Simulation summary

MgSc₅Cu₃Ni₃ (No. 44); HSEsol (remark: doubtful: it includes the strain energy of another functional's geometry); energy of mixing from MgSc5Cu6 and MgSc5Ni6 in the Immm structure: 3.336 meV/atom
MgSc₅Cu₄Ni₂ (No. 8); r2SCAN+rVV10 (remark: doubtful: it includes the strain energy of another functional's geometry); energy of mixing from MgSc5Cu6 and MgSc5Ni6 in the Immm structure: 2.022 meV/atom